Calculated properties

Zr3ON (space group R32) was studied in SevenNet-0 (machine-learned potential), where its elastic constant C44 equals 52.75 GPa, its Poisson's ratio (Hill average) equals 0.341, its longitudinal speed of sound in a polycrystal equals 5.643 km/s, its transverse speed of sound in a polycrystal equals 2.771 km/s and its elastic Debye temperature equals 381.1 K.

rhombohedral In3GaAsSb3 (space group R3m) was studied in PET-OMat-S (machine-learned potential), where its elastic constant C44 equals 17.42 GPa, its Poisson's ratio (Hill average) equals 0.285, its Vickers hardness (empirical estimate) equals 2.978 GPa, its longitudinal speed of sound in a polycrystal equals 3.504 km/s, its transverse speed of sound in a polycrystal equals 1.921 km/s and its elastic Debye temperature equals 198.4 K.